DFT results

We ran r²SCAN on TaMo2N3 (R32) and found that its density of states within about 0.2 eV of the Fermi energy is 0.507 states/eV per atom, its VRH shear modulus G is 197.5 GPa, its VRH-averaged elastic modulus E is 501.5 GPa, its elastic stiffness constant C11 is 627.6 GPa, its elastic stiffness constant C12 is 184.5 GPa and its elastic stiffness constant C13 is 226.0 GPa.

We ran LDA on Fe7Ni (Pmmm) ((001)-plane biaxial strain: -2.25%, cell clamped out of plane) and found that its density of states within about 0.2 eV of the Fermi energy is 1.244 states/eV per atom, its spin polarization P close to the Fermi level is -9.81 % and its largest on-site spin moment is 2.535 μ_B.